When an O atom (neighbours In at 2.14 Å (which has 5 O), In at 2.17 Å (6 O), In at 2.19 Å (5 O), In at 2.25 Å (5 O); 2.91 Å from the defect) at an O vacancy (charge +2; the missing O was bonded to 2 In and 2 Zn; nearest metals Zn at 2.0 Å, In at 2.2 Å, Zn at 2.3 Å, In at 2.4 Å and In at 3.6 Å) in amorphous In-Zn oxide (In:Zn = 2:1) is calculated with r²SCAN (remark: not checked against measurements; a learned potential made the glass; includes a lasting rearrangement of the glass; without the cell's charged background, about 0.2 eV higher per unit of positive charge; with the core hole its sign may differ), the O 1s binding energy shift in the initial-state approximation, relative to the O mean in the pristine film is 0.72 eV and the initial-state contribution to the O 1s binding energy shift, referenced to the same atom with no defect present is 0.76 eV.

We ran r2SCAN-D4//ωB97X-D3(BJ) on the gas-phase abstraction Ta(CH3)3Cl2 + O → Ta(CH2)(CH3)2Cl2 + OH (remark: the same calculation in ωB97M-V missed its lab check on activation energies; the saddle lies below the separated products) and found that its enthalpy of activation at 298 K (triplet pathway, from separated reactants) is -172.5 kJ/mol.

When the recoil ejection of AlO from the surface of clean Al(111) surface after addition of 21.8 O/nm² (recoil of 15.28 eV along the outward normal given to the entire AlO group with the ligands it shares with neighbours, 4 Al–Al, 3 Al–O and 2 O–Al surface bonds, Al 0.66 Å beneath the top atom, cell area 0.83 nm², 0 K, one trajectory) is calculated with r2SCAN molecular dynamics, the AlO height at 66.61 fs relative to its initial position is 3.55 angstrom, the AlO height at 83.74 fs relative to its initial position is 4.05 angstrom and the AlO height at 102.73 fs relative to its initial position is 4.55 angstrom.

When a regular Si-O bond near the interface of amorphous SiO2 on β-Ga2O3(-201) (1.7 Å into the amorphous SiO2 from interface 1, total charge 0, reaction: Si-O + a free H atom → Si• + H-O) is calculated with LC-ωPBE (remark: one path at one site in one model; the bonds that change differ from those named; an end point may not be fully relaxed; a higher saddle may be missing; more than one step, with one saddle converged; not checked against measurements), the transition-state energy referenced to the bare neutral site and an isolated H atom is 1.42 eV.

When Zr_Cu in Cu(100) (site depth 1.8 Å) is calculated with rev-vdW-DF2 (remark: this method missed its lab check on pure metals), the substitution energy of Zr for Cu relative to bulk Zr and bulk Cu is 0.17 eV and the energy of the impurity at this site relative to the same kind of site 5.4 Å deep (negative means more stable here) is -0.13 eV.

When interstitial Ru (Ru(i)) in α-alumina (#167) (charge +1, spin 1/2, about Ci symmetry, nucleus: Ru with 6 O at 2.08 to 2.23 Å and 2 Al at 2.23 to 2.24 Å, part of the defect and with the most spin) is calculated with HSE06 (remark: transition-metal guests' couplings missed their lab check; the orbital term is left out, and may be large), the ¹⁰¹Ru isotropic hyperfine constant is 42.5 MHz and the ¹⁰¹Ru anisotropic hyperfine constant b (A∥ = a + 2b) is -34.0 MHz.

We ran LAK on r2SCAN geometries on a Ga atom (bonded to 4 O; to 5 O without the defect; 2.10 Å from the defect) at an O vacancy (charge 0; the missing O was bonded to 3 Ga; nearest metals Ga at 2.1 Å, Ga at 2.1 Å, Ga at 2.3 Å, Ga at 3.0 Å and Ga at 3.2 Å) in Ga2O3 with an amorphous structure (remark: such values missed their lab check; a learned potential made the glass) and found that its C_Q(⁷¹Ga) is 16.7 MHz.

When the W-substituted Σ5 (210)[001] STGB (Al site) of CsCl-type RuAl (with 2.51 solute atoms per square nanometre) is calculated with PBEsol + Landauer transport (remark: the same calculation in r2SCAN missed its lab check on pure metals' clean boundaries; the solute hardly binds there; the solute's site lies off the boundary plane; may not be converged), the excess specific resistance relative to the clean boundary is 0.42 fΩ m², the specific resistance is 2.12 fΩ m², the 1 − T̄ (T̄ = mean electron transmission probability) is 73.9 % and the area-normalized Landauer conductance is 0.3492 ×10¹⁵ S/m².

When an O atom (neighbours Ga at 1.82 Å (which has 4 O), Ga at 1.93 Å (5 O), In at 2.19 Å (5 O), Zn at 2.31 Å (5 O); 2.58 Å from the defect) at an O vacancy (charge +2; the missing O was bonded to 2 In, 1 Ga and 1 Zn; nearest metals In at 2.3 Å, Zn at 2.3 Å, In at 2.9 Å, Ga at 2.9 Å and Ga at 3.4 Å) in amorphous In-Ga-Zn-O (In:Ga:Zn = 2:3:1) is calculated with r²SCAN (remark: not checked against measurements; a learned potential made the glass; without the cell's charged background, about 0.2 eV higher per unit of positive charge; with the core hole its sign may differ), the O 1s binding energy shift in the initial-state approximation, relative to the O mean in the pristine film is -0.09 eV and the initial-state contribution to the O 1s binding energy shift, referenced to the same atom with no defect present is 0.54 eV.

When InN (P63mc) with Te on 1.39% of the N sites (4.5×10²⁰ cm⁻³) (periodic array of neutral dopants, at the undoped r2SCAN lattice, no spin-orbit coupling) is calculated with r²SCAN (remark: the same calculation in HSE06 missed its lab check), the BM shift (undoped host, RBA, same electron density n) is 1.357 eV, the m*_opt (undoped host, rigid bands, same electron concentration) is 0.334 m_e and the unscreened plasma frequency ħω_p (rigid-band model of the undoped host, same electron density) is 1.36 eV.

When cubic ZnS:Al (F-43m) with Al_Zn on 1.56% of Zn sites, 4.0×10²⁰ cm⁻³ (without spin-orbit coupling, periodic arrangement of neutral dopant atoms, undoped bulk r2SCAN cell dimensions) is calculated with TASK on r2SCAN geometries (remark: not checked against measurements), the computed E_C − E_V of the undoped host is 3.822 eV.

We ran r2SCAN+rVV10 on a surface Ta atom (bonded to 5 N and H, and to C of the adsorbate; 0.6 Å below the adsorbate-free surface's top heavy atom) beside intact adsorbed GaEt3 on clean c-TaN(100) with a distorted structure (θ = 0.65 nm⁻²) (remark: the thin slab distorts; the surface is metastable, as it has a lower form) and found that its shortest Ta–N bond length is 2.19 angstrom, its max. Ta-N bond distance is 2.40 angstrom, its bond distance R(Ta–H) is 2.26 angstrom and its r(Ta_surf–C_ads) is 2.70 angstrom.

When C on O's site next to Mg on Zr's site in monoclinic ZrO2 (P21/c) (charge +1, spin 1/2, on the O site with 3 Zr at a mean 2.09 Å, about C1 symmetry, nucleus: Zr with 7 O at 2.10 to 2.20 Å, 3.36 Å from the atom with the most spin) is calculated with r2SCAN on HSE06 geometries (remark: this charge is never the stable one), the quadrupole interaction constant eQV_zz/h for zirconium-91 is -29.1 MHz and the net spin within the atom's Voronoi cell is 0.011 electrons.

We ran r²SCAN on an α-In2Se3-type monolayer of AlGaSSe2 (Se-Al-S-Ga-Se from the bottom) (the polar form is the one with its fourfold metal below, in the reversed form with its fourfold metal above, on the polar form's lattice) (remark: not checked against measurements; the polar form is unstable) and found that its VBM relative to the vacuum level above is -5.012 eV and its energy of the conduction band bottom with the top-side vacuum level set to zero is -3.247 eV.

When an O atom (bonded to 3 Ga; to 1 In and 3 Ga without the defect; 2.68 Å from the defect) at interstitial H (charge -1; as a hydroxyl; nearest metals In at 2.6 Å, In at 2.7 Å, In at 2.7 Å, In at 2.7 Å and In at 2.7 Å) in amorphous In-Ga-Zn-O (In:Ga:Zn = 4:1:1) is calculated with r²SCAN (remark: such values missed their lab check; a learned potential made the glass; the structure isn't a minimum in HSE06; it may ionize in a larger cell; metals trap two of the electrons, and in HSE06 such forms are almost never as stable as charge +1), the oxygen-17 quadrupolar coupling C_Q is 4.25 MHz and the EFG asymmetry parameter η is 0.40.

We ran rev-vdW-DF2 on OH adsorbed on Si-terminated IrSi(011) (axes b < a < c) precovered with 5.1 OH per nm² (slab cell with a surface area of 1.57 nm²) (remark: the layer rearranges into a higher form than its reference, and a lower one may exist) and found that its nearest surface Si distance from adsorbate O is 1.65 angstrom and its d(O–H) in the adsorbate is 0.99 angstrom.